Computed values

## Hf4S5Te3 (space group Pm, no. 6)
HSEsol results
density of states N(E) averaged over approximately E_F ± 0.4 eV: 0.066 states/eV per atom

## Sn2InAg7Au2 (space group Amm2, no. 38), point defect V_Sn[0] (next to 6 Ag, 2 In and 4 Sn), 36-atom cell
DFT-PBEsol results
remark: doubtful
density of states N(E) averaged over approximately E_F ± 0.4 eV: 0.238 states/eV per atom

## LaPdSi (space group P213), Ba substituting for La, 25% Ba
SCAN+rVV10 results
remark: doubtful: the average over energy may be far from the value at the Fermi level itself, and can even change the other way
density of states N(E) averaged over approximately E_F ± 0.4 eV: 0.511 states/eV per atom

## FeZr3Si3 (space group C2/m, no. 12)
AM05 results
density of states N(E) averaged over approximately E_F ± 0.4 eV: 0.552 states/eV per atom

## (010) CdCu2GeS3Te surface (space group Cm, no. 8), 15.8 Å film
WC results
remark: doubtful: it includes the strain energy of another functional's geometry
surface formation energy: 0.5 J m⁻²

## YP5 (space group P21/m), (001) surface, 10.3 Å film
GAM results
surface formation energy: 1.5 J m⁻²

## Au3Ag3Al2 (space group P-62m), Hg substituting for Au, 1 in 9
DFT (LDA) results
density of states N(E) averaged over approximately E_F ± 0.4 eV: 0.231 states/eV per atom

## VOF (space group P41212), (001) surface, 7.6 Å film
DFT-PBEsol results
work function: 3.3 eV

## enargite Cu3AsS4, point defect In_Cu (site 2 of 2), 1 in 12
DFT-PBEsol results
density of states N(E) averaged over approximately E_F ± 0.4 eV: 0.365 states/eV per atom

## CoCu2Al (space group C2/m), (010) surface, 4.0 Å film
PBEsol+DMFT results
largest long-lived d-shell local moment in the paramagnetic state: 1.215 μB
max. instantaneous d moment: 1.661 μB
mass enhancement m*/m: 3.132

## Ge6SSe2Te3 (space group P1, no. 1), point defect V_Te[0] (site 1 of 3), 24-atom cell, from the pure elements
DFT-PBEsol results
E_form: 2.3 eV

## MoCo3Al2 (space group P4/mmm)
v2-sregTM results
density of states N(E) averaged over approximately E_F ± 0.2 eV: 0.449 states/eV per atom

## (11-20) CoLa2Ba surface (space group R3m, no. 160), 4.1 Å film
DFT-PBEsol results
average nearest-neighbor distance: 2.747 Å
geometric slab thickness excluding atomic radii: 3.836 Å
shortest interatomic distance: 2.599 Å

## TaPd2 (space group Immm), (010) surface, 5.8 Å film
DFT-PBEsol results
surface formation energy: 2.8 J m⁻²

## Sc5ZrRh6 (space group Cmmm), (010) surface, 13.5 Å film
DFT-PBEsol results
density of states N(E) averaged over approximately E_F ± 0.2 eV: 0.643 states/eV per atom

## Ga2Al6N6AsP (space group Cm)
mBEEF results
remark: doubtful: it includes the strain energy of another functional's geometry
E_f: -0.9 eV per atom